Relaxed structures from a DFT study of a neutral Sn atom on Ga's site in clean GaAs(001)-β2(2×4)

They can include metastable forms and reference structures, such as a clean host or a free molecule. Learned potentials proposed many of the starting structures, and made any amorphous part.

A slab (As88Ga75H24Sn, net moment 1 μB), relaxed in r2SCAN+rVV10 with the first 56 atoms held:
188
Lattice="15.9741 0 0 0 15.9741 0 0 0 27.5" pbc="T T F"
H 0.833 0 6
H 3.16 0 6
H 7.154 0 6
H 8.82 0 6
H 11.147 0 6
H 15.141 0 6
H 3.16 3.994 6
H 4.827 3.994 6
H 7.154 3.994 6
H 11.147 3.994 6
H 12.814 3.994 6
H 15.141 3.994 6
H 0.833 7.987 6
H 3.16 7.987 6
H 7.154 7.987 6
H 8.82 7.987 6
H 11.147 7.987 6
H 15.141 7.987 6
H 3.16 11.981 6
H 4.827 11.981 6
H 7.154 11.981 6
H 11.147 11.981 6
H 12.814 11.981 6
H 15.141 11.981 6
As 1.997 0 6.994
As 5.99 0 6.994
As 9.984 0 6.994
As 13.977 0 6.994
As 1.997 3.994 6.994
As 5.99 3.994 6.994
As 9.984 3.994 6.994
As 13.977 3.994 6.994
As 1.997 7.987 6.994
As 5.99 7.987 6.994
As 9.984 7.987 6.994
As 13.977 7.987 6.994
As 1.997 11.981 6.994
As 5.99 11.981 6.994
As 9.984 11.981 6.994
As 13.977 11.981 6.994
Ga 1.997 1.997 8.406
Ga 5.99 1.997 8.406
Ga 9.984 1.997 8.406
Ga 13.977 1.997 8.406
Ga 1.997 5.99 8.406
Ga 5.99 5.99 8.406
Ga 9.984 5.99 8.406
Ga 13.977 5.99 8.406
Ga 1.997 9.984 8.406
Ga 5.99 9.984 8.406
Ga 9.984 9.984 8.406
Ga 13.977 9.984 8.406
Ga 1.997 13.977 8.406
Ga 5.99 13.977 8.406
Ga 9.984 13.977 8.406
Ga 13.977 13.977 8.406
As 0.02 2.024 9.823
As 4.008 1.959 9.829
As 8.013 2.026 9.83
As 12.001 1.956 9.823
As 0.02 5.965 9.812
As 4.015 6.032 9.809
As 8.004 5.959 9.809
As 11.999 6.037 9.812
As 4.008 9.941 9.83
As 12.001 9.938 9.823
As 0.02 10.006 9.823
As 8.013 10.008 9.831
As 8.004 13.945 9.806
As 0.02 13.95 9.81
As 4.015 14.018 9.806
As 12 14.023 9.81
Ga 0.101 4.002 11.245
Ga 4.036 4.01 11.189
Ga 12.038 4.004 11.177
Ga 0.05 7.978 11.225
Ga 8.048 7.968 11.218
Ga 0.102 11.985 11.24
Ga 4.037 11.994 11.182
Ga 12.037 11.987 11.172
Ga 0.046 15.967 11.217
Ga 8.049 15.957 11.209
Ga 8.103 4.008 11.256
Ga 4.092 7.971 11.283
Ga 12.09 7.98 11.29
Ga 8.102 11.993 11.25
Ga 4.09 15.96 11.275
Ga 12.093 15.969 11.282
As 2.076 4.028 12.65
As 6.054 3.995 12.593
As 10.094 4.028 12.649
As 14.04 4.02 12.593
As 2.079 12.009 12.644
As 6.053 11.977 12.584
As 10.092 12.009 12.644
As 14.04 12.005 12.583
As 2.056 15.937 12.646
As 10.052 15.936 12.646
As 2.06 7.952 12.659
As 6.085 7.978 12.686
As 10.049 7.951 12.659
As 14.071 7.968 12.705
As 6.085 15.968 12.67
As 14.071 15.966 12.699
Ga 2.091 2.003 13.986
Ga 6.065 2.025 14.036
Ga 10.04 2.003 13.986
Ga 14.051 2.054 14.029
Ga 2.102 9.997 13.999
Ga 6.065 10.016 14.041
Ga 10.03 9.996 13.999
Ga 14.052 10.038 14.015
Ga 6.066 13.939 14.031
Ga 6.066 5.949 14.054
Ga 14.052 5.943 14.109
Ga 2.001 5.974 14.144
Ga 10.132 5.973 14.144
Ga 14.053 13.935 14.086
Ga 2.004 13.958 14.127
Ga 10.128 13.958 14.127
As 4.062 2.036 15.426
As 8.07 2.046 15.425
As 12.011 2.042 15.377
As 0.12 2.057 15.376
As 0.116 10.042 15.366
As 4.075 10.021 15.449
As 8.057 10.031 15.448
As 12.015 10.026 15.367
As 4.067 13.92 15.448
As 8.065 13.91 15.447
As 4.066 5.932 15.474
As 8.068 5.921 15.473
As 0.006 5.961 15.623
As 12.127 5.966 15.624
As 0.004 13.952 15.598
As 12.129 13.957 15.598
Ga 4.05 15.972 16.741
Ga 8.083 15.972 16.729
Ga 12.304 0.125 16.831
Ga 15.805 0.129 16.821
Ga 4.035 7.978 16.775
Ga 8.1 7.977 16.764
Ga 12.299 8.123 16.841
Ga 15.808 8.127 16.829
Ga 12.208 3.87 16.997
Ga 15.899 3.874 17.005
Ga 4.068 3.972 16.96
Ga 8.069 3.972 16.97
Ga 12.225 11.868 16.961
Ga 15.883 11.872 16.97
Ga 4.119 11.974 16.953
Ga 8.017 11.974 16.962
As 1.965 0.026 18.092
As 10.164 0.025 18.089
As 1.955 8.02 18.107
As 6.07 8.02 18.11
As 10.174 8.018 18.106
As 6.07 15.945 18.07
As 14.058 0.705 18.441
As 6.066 3.852 18.447
As 2.071 4.004 18.439
As 10.068 4.004 18.443
As 14.058 8.71 18.443
As 2.071 11.995 18.376
As 10.068 11.995 18.379
As 14.052 3.231 18.507
As 14.052 11.236 18.493
As 6.066 11.965 18.509
Ga 2.66 14.129 19.434
Ga 9.475 14.128 19.435
Ga 2.676 1.862 19.475
Ga 9.46 1.862 19.474
Ga 2.656 9.884 19.454
Ga 9.479 9.883 19.455
Ga 2.422 6.17 19.583
Ga 9.726 6.17 19.594
Ga 6.069 14.168 19.733
Ga 6.069 1.705 19.767
Ga 6.069 9.785 19.792
Sn 6.07 6.111 19.903
As 4.115 14.693 21.235
As 8.022 14.692 21.237
As 4.119 1.225 21.267
As 8.019 1.225 21.268
As 4.076 9.323 21.282
As 8.06 9.324 21.284
As 3.905 6.82 21.356
As 8.23 6.821 21.359

A slab (As88Ga75H24Sn, net moment 1 μB), relaxed in r2SCAN+rVV10 with the first 56 atoms held:
188
Lattice="15.9741 0 0 0 15.9741 0 0 0 27.5" pbc="T T F"
H 0.833 0 6
H 3.16 0 6
H 7.154 0 6
H 8.82 0 6
H 11.147 0 6
H 15.141 0 6
H 3.16 3.994 6
H 4.827 3.994 6
H 7.154 3.994 6
H 11.147 3.994 6
H 12.814 3.994 6
H 15.141 3.994 6
H 0.833 7.987 6
H 3.16 7.987 6
H 7.154 7.987 6
H 8.82 7.987 6
H 11.147 7.987 6
H 15.141 7.987 6
H 3.16 11.981 6
H 4.827 11.981 6
H 7.154 11.981 6
H 11.147 11.981 6
H 12.814 11.981 6
H 15.141 11.981 6
As 1.997 0 6.994
As 5.99 0 6.994
As 9.984 0 6.994
As 13.977 0 6.994
As 1.997 3.994 6.994
As 5.99 3.994 6.994
As 9.984 3.994 6.994
As 13.977 3.994 6.994
As 1.997 7.987 6.994
As 5.99 7.987 6.994
As 9.984 7.987 6.994
As 13.977 7.987 6.994
As 1.997 11.981 6.994
As 5.99 11.981 6.994
As 9.984 11.981 6.994
As 13.977 11.981 6.994
Ga 1.997 1.997 8.406
Ga 5.99 1.997 8.406
Ga 9.984 1.997 8.406
Ga 13.977 1.997 8.406
Ga 1.997 5.99 8.406
Ga 5.99 5.99 8.406
Ga 9.984 5.99 8.406
Ga 13.977 5.99 8.406
Ga 1.997 9.984 8.406
Ga 5.99 9.984 8.406
Ga 9.984 9.984 8.406
Ga 13.977 9.984 8.406
Ga 1.997 13.977 8.406
Ga 5.99 13.977 8.406
Ga 9.984 13.977 8.406
Ga 13.977 13.977 8.406
As 0.02 2.023 9.823
As 4.008 1.959 9.829
As 8.013 2.026 9.83
As 12.001 1.956 9.823
As 0.02 5.964 9.812
As 4.015 6.032 9.809
As 8.004 5.959 9.809
As 11.999 6.037 9.812
As 4.008 9.941 9.829
As 12.001 9.938 9.823
As 0.02 10.006 9.823
As 8.013 10.009 9.83
As 8.004 13.945 9.807
As 0.019 13.951 9.81
As 4.015 14.019 9.807
As 11.999 14.024 9.811
Ga 0.102 4 11.245
Ga 4.033 4.01 11.189
Ga 12.042 4.004 11.177
Ga 0.05 7.978 11.225
Ga 8.047 7.969 11.217
Ga 0.101 11.985 11.239
Ga 4.037 11.995 11.183
Ga 12.039 11.987 11.171
Ga 0.048 15.967 11.218
Ga 8.049 15.957 11.21
Ga 8.101 4.008 11.255
Ga 4.088 7.971 11.283
Ga 12.094 7.98 11.289
Ga 8.101 11.993 11.251
Ga 4.09 15.961 11.277
Ga 12.093 15.97 11.284
As 6.052 3.994 12.592
As 10.094 4.028 12.646
As 14.043 4.018 12.593
As 2.076 12.012 12.641
As 6.053 11.977 12.586
As 10.094 12.013 12.641
As 14.039 12 12.584
As 2.057 15.939 12.648
As 10.051 15.94 12.649
As 2.075 4.028 12.652
As 2.058 7.951 12.66
As 6.082 7.979 12.684
As 10.05 7.953 12.655
As 14.073 7.965 12.706
As 6.086 15.969 12.673
As 14.072 15.963 12.7
Ga 2.09 2.004 13.991
Ga 6.059 2.027 14.038
Ga 10.04 2.008 13.989
Ga 14.059 2.051 14.028
Ga 6.054 5.95 14.049
Ga 2.095 10 13.995
Ga 6.056 10.015 14.042
Ga 10.037 9.999 13.992
Ga 14.057 10.033 14.019
Ga 6.063 13.939 14.032
Ga 14.069 5.94 14.111
Ga 1.993 5.974 14.148
Ga 10.135 5.974 14.136
Ga 14.053 13.93 14.086
Ga 2.002 13.959 14.127
Ga 10.13 13.96 14.128
As 4.063 2.039 15.432
As 8.066 2.048 15.429
As 12.014 2.035 15.374
As 0.12 2.056 15.38
As 0.118 10.034 15.372
As 4.064 10.019 15.446
As 8.061 10.044 15.436
As 12.016 10.023 15.368
As 4.066 13.919 15.448
As 8.065 13.915 15.447
As 4.06 5.93 15.472
As 8.065 5.926 15.458
As 0.009 5.957 15.638
As 12.131 5.962 15.613
As 0.002 13.945 15.597
As 12.128 13.953 15.602
Ga 8.079 -0.001 16.736
Ga 8.101 7.988 16.734
Ga 4.043 15.971 16.741
Ga 12.308 0.122 16.834
Ga 15.805 0.123 16.816
Ga 3.991 7.974 16.774
Ga 12.326 8.112 16.828
Ga 15.848 8.128 16.856
Ga 12.238 3.869 16.979
Ga 15.941 3.863 17.028
Ga 4.037 3.977 16.967
Ga 8.053 3.98 16.954
Ga 12.229 11.863 16.966
Ga 15.89 11.866 16.973
Ga 4.109 11.971 16.951
Ga 8.017 11.979 16.962
As 1.958 0.003 18.089
As 10.164 0.021 18.092
As 10.18 8.017 18.09
As 6.062 8.077 18.054
As 6.065 15.959 18.071
As 1.961 7.965 18.154
As 14.061 0.703 18.442
As 6.056 3.863 18.444
As 10.068 3.983 18.418
As 14.063 8.706 18.443
As 2.069 11.979 18.383
As 10.066 11.987 18.385
As 14.06 3.229 18.505
As 2.078 4.014 18.461
As 14.055 11.232 18.496
As 6.065 11.98 18.501
Ga 2.657 1.859 19.443
Ga 2.664 9.857 19.444
Ga 2.657 14.113 19.433
Ga 9.471 14.125 19.441
Ga 9.448 1.852 19.482
Ga 9.553 6.146 19.459
Ga 9.477 9.871 19.457
Ga 6.063 14.179 19.732
Ga 6.056 1.713 19.779
Ga 2.133 6.16 19.827
Sn 6.013 6.162 19.807
Ga 6.066 9.806 19.778
As 4.093 1.226 21.25
As 4.11 14.694 21.232
As 8.015 14.692 21.242
As 8.01 1.224 21.277
As 8.159 6.78 21.31
As 4.106 9.32 21.273
As 8.044 9.281 21.265
As 3.979 6.823 21.362

A slab (As88Ga75H24Sn, net moment 1 μB), relaxed in r2SCAN+rVV10 with the first 56 atoms held:
188
Lattice="15.9741 0 0 0 15.9741 0 0 0 27.5" pbc="T T F"
H 0.833 0 6
H 3.16 0 6
H 7.154 0 6
H 8.82 0 6
H 11.147 0 6
H 15.141 0 6
H 3.16 3.994 6
H 4.827 3.994 6
H 7.154 3.994 6
H 11.147 3.994 6
H 12.814 3.994 6
H 15.141 3.994 6
H 0.833 7.987 6
H 3.16 7.987 6
H 7.154 7.987 6
H 8.82 7.987 6
H 11.147 7.987 6
H 15.141 7.987 6
H 3.16 11.981 6
H 4.827 11.981 6
H 7.154 11.981 6
H 11.147 11.981 6
H 12.814 11.981 6
H 15.141 11.981 6
As 1.997 0 6.994
As 5.99 0 6.994
As 9.984 0 6.994
As 13.977 0 6.994
As 1.997 3.994 6.994
As 5.99 3.994 6.994
As 9.984 3.994 6.994
As 13.977 3.994 6.994
As 1.997 7.987 6.994
As 5.99 7.987 6.994
As 9.984 7.987 6.994
As 13.977 7.987 6.994
As 1.997 11.981 6.994
As 5.99 11.981 6.994
As 9.984 11.981 6.994
As 13.977 11.981 6.994
Ga 1.997 1.997 8.406
Ga 5.99 1.997 8.406
Ga 9.984 1.997 8.406
Ga 13.977 1.997 8.406
Ga 1.997 5.99 8.406
Ga 5.99 5.99 8.406
Ga 9.984 5.99 8.406
Ga 13.977 5.99 8.406
Ga 1.997 9.984 8.406
Ga 5.99 9.984 8.406
Ga 9.984 9.984 8.406
Ga 13.977 9.984 8.406
Ga 1.997 13.977 8.406
Ga 5.99 13.977 8.406
Ga 9.984 13.977 8.406
Ga 13.977 13.977 8.406
As 0.019 2.024 9.822
As 4.008 1.96 9.828
As 8.013 2.027 9.829
As 12.001 1.957 9.822
As 0.02 5.965 9.812
As 4.016 6.034 9.809
As 8.004 5.962 9.809
As 11.999 6.037 9.812
As 4.008 9.944 9.829
As 12.001 9.937 9.823
As 0.02 10.005 9.823
As 8.013 10.011 9.83
As 0.02 13.946 9.812
As 8.004 13.944 9.809
As 4.015 14.017 9.808
As 11.999 14.019 9.811
Ga 0.104 4.002 11.244
Ga 4.038 4.012 11.187
Ga 12.035 4.005 11.177
Ga 0.05 7.978 11.225
Ga 8.047 7.973 11.217
Ga 0.102 11.98 11.244
Ga 4.036 11.993 11.188
Ga 12.037 11.982 11.176
Ga 0.044 15.966 11.213
Ga 8.049 15.959 11.208
Ga 8.102 4.01 11.254
Ga 4.093 7.975 11.282
Ga 12.09 7.98 11.289
Ga 8.103 11.992 11.256
Ga 4.091 15.961 11.274
Ga 12.095 15.968 11.278
As 6.054 3.998 12.59
As 14.04 4.003 12.585
As 2.076 12.009 12.649
As 6.054 11.976 12.592
As 10.094 12.009 12.649
As 14.04 11.987 12.591
As 10.056 15.949 12.639
As 2.052 15.95 12.638
As 2.08 4.04 12.652
As 10.09 4.039 12.651
As 2.061 7.955 12.657
As 6.085 7.986 12.684
As 10.048 7.955 12.657
As 14.071 7.964 12.704
As 14.072 15.936 12.698
As 6.085 15.97 12.67
Ga 2.095 2.015 13.984
Ga 6.065 2.027 14.031
Ga 10.036 2.015 13.984
Ga 14.052 2.027 14.01
Ga 6.066 5.957 14.046
Ga 2.101 9.993 14.005
Ga 10.03 9.993 14.004
Ga 14.052 10.024 14.034
Ga 6.066 13.941 14.035
Ga 14.053 5.929 14.089
Ga 6.065 10.017 14.053
Ga 14.052 13.907 14.103
Ga 1.992 13.974 14.114
Ga 10.14 13.972 14.115
Ga 2.018 5.985 14.151
Ga 10.115 5.984 14.151
As 0.115 2.025 15.359
As 12.016 2.009 15.36
As 4.066 2.051 15.426
As 8.065 2.06 15.425
As 0.121 10.023 15.383
As 12.01 10.007 15.385
As 4.048 13.944 15.426
As 8.084 13.933 15.427
As 4.084 5.963 15.484
As 8.049 5.953 15.483
As 4.07 10.03 15.458
As 8.061 10.04 15.457
As 0.003 5.943 15.604
As 12.13 5.947 15.604
As 0.009 13.924 15.612
As 12.123 13.928 15.612
Ga 4.049 0.008 16.736
Ga 8.084 0.008 16.724
Ga 12.301 0.102 16.832
Ga 15.807 0.106 16.821
Ga 4.081 8.008 16.812
Ga 8.054 8.008 16.8
Ga 12.306 8.087 16.838
Ga 15.803 8.092 16.827
Ga 4.125 3.987 16.949
Ga 4.083 12.001 16.933
Ga 8.05 12 16.943
Ga 12.225 3.845 16.955
Ga 15.884 3.849 16.964
Ga 8.01 3.986 16.957
Ga 12.206 11.838 16.998
Ga 15.902 11.842 17.006
As 6.069 0.068 18.057
As 1.961 7.956 18.101
As 10.169 7.954 18.098
As 1.966 15.952 18.091
As 10.163 15.951 18.088
As 6.071 8.07 18.22
As 14.058 0.696 18.435
As 2.068 3.927 18.359
As 10.071 3.926 18.359
As 14.058 8.681 18.447
As 2.091 11.919 18.44
As 10.046 11.918 18.443
As 6.064 12.121 18.397
As 14.052 3.222 18.488
As 6.066 4.005 18.505
As 14.052 11.207 18.51
Ga 9.513 6.048 19.423
Ga 2.623 6.051 19.423
Ga 2.676 1.823 19.457
Ga 9.46 1.822 19.457
Ga 2.607 9.762 19.546
Ga 9.53 9.759 19.548
Ga 2.67 14.089 19.452
Ga 9.464 14.088 19.453
Ga 6.069 1.812 19.748
Ga 6.068 14.257 19.688
Ga 6.069 6.191 19.778
Sn 6.071 9.96 20.129
As 4.138 14.717 21.228
As 7.998 14.717 21.23
As 4.124 1.25 21.253
As 8.013 1.25 21.254
As 4.044 6.543 21.267
As 8.094 6.538 21.268
As 3.843 9.014 21.456
As 8.296 9.009 21.459

A slab (As88Ga75H24Sn, net moment 1 μB), relaxed in r2SCAN+rVV10 with the first 56 atoms held:
188
Lattice="15.9741 0 0 0 15.9741 0 0 0 27.5" pbc="T T F"
H 0.833 0 6
H 3.16 0 6
H 7.154 0 6
H 8.82 0 6
H 11.147 0 6
H 15.141 0 6
H 3.16 3.994 6
H 4.827 3.994 6
H 7.154 3.994 6
H 11.147 3.994 6
H 12.814 3.994 6
H 15.141 3.994 6
H 0.833 7.987 6
H 3.16 7.987 6
H 7.154 7.987 6
H 8.82 7.987 6
H 11.147 7.987 6
H 15.141 7.987 6
H 3.16 11.981 6
H 4.827 11.981 6
H 7.154 11.981 6
H 11.147 11.981 6
H 12.814 11.981 6
H 15.141 11.981 6
As 1.997 0 6.994
As 5.99 0 6.994
As 9.984 0 6.994
As 13.977 0 6.994
As 1.997 3.994 6.994
As 5.99 3.994 6.994
As 9.984 3.994 6.994
As 13.977 3.994 6.994
As 1.997 7.987 6.994
As 5.99 7.987 6.994
As 9.984 7.987 6.994
As 13.977 7.987 6.994
As 1.997 11.981 6.994
As 5.99 11.981 6.994
As 9.984 11.981 6.994
As 13.977 11.981 6.994
Ga 1.997 1.997 8.406
Ga 5.99 1.997 8.406
Ga 9.984 1.997 8.406
Ga 13.977 1.997 8.406
Ga 1.997 5.99 8.406
Ga 5.99 5.99 8.406
Ga 9.984 5.99 8.406
Ga 13.977 5.99 8.406
Ga 1.997 9.984 8.406
Ga 5.99 9.984 8.406
Ga 9.984 9.984 8.406
Ga 13.977 9.984 8.406
Ga 1.997 13.977 8.406
Ga 5.99 13.977 8.406
Ga 9.984 13.977 8.406
Ga 13.977 13.977 8.406
As 0.02 2.02 9.821
As 4.007 1.957 9.827
As 8.013 2.025 9.828
As 12.001 1.953 9.821
As 0.02 5.966 9.812
As 4.016 6.035 9.809
As 8.004 5.962 9.809
As 11.999 6.038 9.812
As 4.008 9.944 9.829
As 12.001 9.94 9.823
As 0.02 10.007 9.823
As 8.013 10.012 9.83
As 0.02 13.948 9.812
As 8.004 13.944 9.809
As 4.015 14.018 9.809
As 11.999 14.021 9.812
Ga 0.101 3.999 11.238
Ga 4.038 4.01 11.184
Ga 12.038 4.001 11.171
Ga 0.045 7.981 11.225
Ga 8.052 7.974 11.217
Ga 0.097 11.982 11.245
Ga 4.038 11.994 11.187
Ga 12.037 11.986 11.177
Ga 0.047 15.964 11.219
Ga 8.049 15.958 11.211
Ga 8.103 4.008 11.25
Ga 4.094 7.975 11.282
Ga 12.089 7.982 11.289
Ga 8.106 11.992 11.256
Ga 4.091 15.961 11.277
Ga 12.091 15.968 11.283
As 2.076 4.027 12.642
As 6.054 3.996 12.586
As 10.094 4.028 12.641
As 14.042 4.011 12.583
As 2.075 12.012 12.646
As 6.055 11.979 12.591
As 14.037 11.993 12.594
As 2.058 15.941 12.65
As 10.051 15.942 12.648
As 2.059 7.954 12.655
As 6.087 7.987 12.684
As 10.051 7.956 12.659
As 14.069 7.972 12.707
As 10.095 12.01 12.651
As 14.072 15.949 12.699
As 6.084 15.971 12.674
Ga 2.096 2.011 13.99
Ga 6.067 2.03 14.033
Ga 10.036 2.012 13.987
Ga 14.053 2.041 14.013
Ga 6.075 5.954 14.042
Ga 2.09 9.997 13.997
Ga 6.076 10.019 14.049
Ga 10.046 9.996 14.009
Ga 14.036 10.031 14.04
Ga 6.072 13.942 14.038
Ga 14.047 5.936 14.091
Ga 2.001 5.972 14.132
Ga 10.13 5.971 14.133
Ga 14.046 13.921 14.099
Ga 1.997 13.962 14.129
Ga 10.133 13.965 14.13
As 0.118 2.04 15.366
As 4.069 2.043 15.433
As 12.017 2.027 15.362
As 8.063 2.058 15.431
As 0.114 10.032 15.378
As 4.069 10.032 15.443
As 12.009 10.017 15.407
As 4.063 13.93 15.447
As 8.072 13.918 15.449
As 4.068 5.934 15.452
As 8.071 5.939 15.461
As 8.07 10.047 15.455
As 0.001 5.952 15.603
As 12.128 5.959 15.605
As 0.003 13.937 15.609
As 12.125 13.939 15.612
Ga 4.053 0.003 16.749
Ga 8.09 0.005 16.73
Ga 4.032 7.987 16.746
Ga 12.302 0.116 16.823
Ga 15.802 0.118 16.822
Ga 8.143 8.002 16.763
Ga 15.778 8.105 16.822
Ga 12.265 8.086 16.867
Ga 4.082 11.981 16.946
Ga 12.217 3.864 16.961
Ga 15.88 3.866 16.973
Ga 4.119 3.982 16.954
Ga 8.027 3.99 16.959
Ga 12.17 11.864 17.021
Ga 15.866 11.855 16.991
Ga 8.099 11.981 16.977
As 1.964 0.005 18.097
As 6.074 0.019 18.071
As 10.171 0.023 18.085
As 6.077 7.903 18.054
As 1.948 7.983 18.092
As 10.167 8.038 18.153
As 14.054 0.706 18.435
As 2.073 3.961 18.383
As 10.07 3.968 18.385
As 2.07 11.965 18.416
As 6.076 12.088 18.444
As 14.047 3.232 18.491
As 6.068 3.972 18.501
As 14.047 8.689 18.451
As 14.04 11.216 18.512
As 10.06 11.932 18.465
Ga 2.641 6.1 19.426
Ga 9.492 6.114 19.414
Ga 9.5 14.109 19.413
Ga 2.682 1.845 19.469
Ga 9.461 1.857 19.462
Ga 2.605 9.823 19.486
Ga 2.67 14.117 19.453
Ga 6.075 1.781 19.749
Ga 6.072 6.155 19.759
Sn 6.127 9.799 19.825
Ga 6.083 14.246 19.761
Ga 9.988 9.807 19.858
As 8.04 6.624 21.248
As 4.085 6.664 21.239
As 8.053 14.717 21.226
As 8.02 1.249 21.257
As 4.13 1.252 21.263
As 3.986 9.164 21.332
As 4.121 14.72 21.252
As 8.149 9.119 21.388

A slab (As88Ga75H24Sn, net moment 1 μB), relaxed in r2SCAN+rVV10 with the first 56 atoms held:
188
Lattice="15.9741 0 0 0 15.9741 0 0 0 27.5" pbc="T T F"
H 0.833 0 6
H 3.16 0 6
H 7.154 0 6
H 8.82 0 6
H 11.147 0 6
H 15.141 0 6
H 3.16 3.994 6
H 4.827 3.994 6
H 7.154 3.994 6
H 11.147 3.994 6
H 12.814 3.994 6
H 15.141 3.994 6
H 0.833 7.987 6
H 3.16 7.987 6
H 7.154 7.987 6
H 8.82 7.987 6
H 11.147 7.987 6
H 15.141 7.987 6
H 3.16 11.981 6
H 4.827 11.981 6
H 7.154 11.981 6
H 11.147 11.981 6
H 12.814 11.981 6
H 15.141 11.981 6
As 1.997 0 6.994
As 5.99 0 6.994
As 9.984 0 6.994
As 13.977 0 6.994
As 1.997 3.994 6.994
As 5.99 3.994 6.994
As 9.984 3.994 6.994
As 13.977 3.994 6.994
As 1.997 7.987 6.994
As 5.99 7.987 6.994
As 9.984 7.987 6.994
As 13.977 7.987 6.994
As 1.997 11.981 6.994
As 5.99 11.981 6.994
As 9.984 11.981 6.994
As 13.977 11.981 6.994
Ga 1.997 1.997 8.406
Ga 5.99 1.997 8.406
Ga 9.984 1.997 8.406
Ga 13.977 1.997 8.406
Ga 1.997 5.99 8.406
Ga 5.99 5.99 8.406
Ga 9.984 5.99 8.406
Ga 13.977 5.99 8.406
Ga 1.997 9.984 8.406
Ga 5.99 9.984 8.406
Ga 9.984 9.984 8.406
Ga 13.977 9.984 8.406
Ga 1.997 13.977 8.406
Ga 5.99 13.977 8.406
Ga 9.984 13.977 8.406
Ga 13.977 13.977 8.406
As 0.019 2.023 9.823
As 4.007 1.958 9.828
As 8.014 2.025 9.83
As 12.001 1.954 9.823
As 0.02 5.964 9.812
As 4.015 6.033 9.808
As 8.004 5.959 9.809
As 12 6.036 9.812
As 4.007 9.943 9.828
As 12.001 9.939 9.823
As 0.02 10.006 9.823
As 8.014 10.01 9.83
As 8.004 13.946 9.808
As 0.02 13.951 9.811
As 4.015 14.019 9.808
As 11.999 14.023 9.812
Ga 0.099 4.001 11.244
Ga 4.037 4.009 11.186
Ga 12.039 4.001 11.176
Ga 0.048 7.978 11.224
Ga 8.05 7.97 11.216
Ga 0.101 11.985 11.239
Ga 4.036 11.994 11.185
Ga 12.039 11.987 11.173
Ga 0.05 15.968 11.22
Ga 8.048 15.959 11.212
Ga 8.103 4.008 11.255
Ga 4.091 7.973 11.281
Ga 12.09 7.98 11.288
Ga 8.102 11.993 11.251
Ga 4.09 15.961 11.278
Ga 12.091 15.969 11.286
As 2.076 4.029 12.646
As 6.053 3.993 12.589
As 10.095 4.027 12.647
As 14.039 4.016 12.592
As 2.075 12.014 12.644
As 6.053 11.977 12.586
As 10.094 12.011 12.642
As 14.042 11.997 12.585
As 2.059 7.954 12.656
As 6.085 7.983 12.68
As 10.051 7.952 12.657
As 14.071 7.966 12.705
As 2.058 15.945 12.653
As 10.049 15.941 12.652
As 6.083 15.971 12.674
As 14.073 15.954 12.699
Ga 2.099 2.014 13.997
Ga 6.065 2.028 14.04
Ga 10.031 2.01 13.994
Ga 14.055 2.043 14.02
Ga 6.064 5.952 14.041
Ga 2.096 10 13.994
Ga 6.067 10.015 14.043
Ga 10.033 9.997 13.994
Ga 14.052 10.031 14.023
Ga 6.062 13.939 14.032
Ga 14.045 5.939 14.108
Ga 2.003 5.974 14.137
Ga 10.135 5.972 14.14
Ga 14.056 13.924 14.091
Ga 2.003 13.963 14.13
Ga 10.128 13.959 14.127
As 0.12 2.048 15.374
As 12.016 2.022 15.366
As 4.07 2.051 15.442
As 8.061 2.057 15.439
As 0.118 10.034 15.375
As 4.068 10.036 15.438
As 8.066 10.032 15.443
As 12.013 10.018 15.371
As 4.064 13.93 15.45
As 8.063 13.911 15.442
As 4.067 5.939 15.459
As 8.068 5.921 15.454
As 0.004 5.955 15.613
As 12.123 5.96 15.629
As 0.006 13.943 15.607
As 12.13 13.943 15.599
Ga 4.055 0.005 16.748
Ga 8.066 7.97 16.745
Ga 8.075 15.971 16.726
Ga 12.307 0.111 16.829
Ga 15.808 0.123 16.825
Ga 4.05 7.993 16.75
Ga 15.803 8.111 16.828
Ga 12.285 8.119 16.855
Ga 12.211 3.847 16.98
Ga 15.894 3.871 16.991
Ga 4.122 3.993 16.968
Ga 8.004 3.995 16.974
Ga 12.218 11.856 16.971
Ga 15.891 11.862 16.986
Ga 4.113 11.982 16.952
Ga 8.013 11.976 16.957
As 1.967 0.019 18.097
As 6.071 0.009 18.077
As 1.963 8.003 18.098
As 6.066 8.005 18.084
As 10.142 8.019 18.096
As 10.164 15.952 18.074
As 14.057 0.703 18.44
As 10.051 3.921 18.366
As 2.083 3.985 18.405
As 14.056 8.7 18.446
As 2.079 11.974 18.398
As 10.055 11.976 18.39
As 14.052 3.229 18.5
As 6.07 3.993 18.521
As 14.049 11.226 18.5
As 6.06 11.986 18.494
Ga 9.472 1.812 19.448
Ga 2.665 14.121 19.443
Ga 9.462 14.105 19.441
Ga 2.688 1.858 19.473
Ga 2.658 6.135 19.452
Ga 2.678 9.848 19.468
Ga 9.429 9.869 19.456
Ga 6.079 1.778 19.749
Ga 6.075 6.214 19.719
Ga 6.056 9.793 19.738
Ga 6.067 14.191 19.723
Sn 10.014 6.124 19.924
As 4.117 6.732 21.24
As 4.124 14.708 21.237
As 8.014 14.701 21.238
As 4.137 1.241 21.261
As 8.028 1.234 21.25
As 4.123 9.237 21.26
As 7.987 9.307 21.274
As 7.887 6.817 21.352
